Simulation summary

| formula | space group | case | functional | remark | result |
|---|---|---|---|---|---|
| Ta4GaAlC2 | P-6m2 | - | r2SCAN-L | - | calculated Eg 0.00 eV |
| kotulskite (PdTe) | - | - | LDA | - | density of electronic states g(E) within roughly 0.2 eV on either side of the Fermi level 0.525 states/eV per atom; average electron speed at the Fermi level 5.730 10⁵ m/s |
| MgPd5Ga | P4/mmm | neutral Mg-on-Pd antisite (12-fold site), 28-atom cell, from the pure elements | mBEEF | doubtful: it includes the strain energy of another functional's geometry | formation energy E_f -1.56 eV |
| In5AgCa2 | I4/mmm, No. 139 | neutral Va_In (next to 4 Ca and 8 In), 32-atom supercell | HSE03 | - | density of electronic states g(E) within roughly 0.4 eV on either side of the Fermi level 0.442 states/eV per atom |
| ordered NbSe1.75S0.25 | P3m1, No. 156 | - | HSE06+D3(BJ) | - | calculated Eg 0.00 eV |
| CuLi3Cl4 (11-20) surface | R3m, No. 160 | thickness t = 5.7 Å | HSE06 | - | EA 1.90 eV |
| Cu2HgSnS3Se | Cm | Cl substituting for Se, 1 in 4 | r2SCAN+rVV10+SOC | doubtful: it includes the strain energy of another functional's geometry | substitutional energy 0.13 eV |
| Zn4Ag3Rh (110) surface | P4/mmm, No. 123 | thickness t = 6.5 Å | r2SCAN+D3(BJ)-ATM | - | calculated Eg 0.00 eV |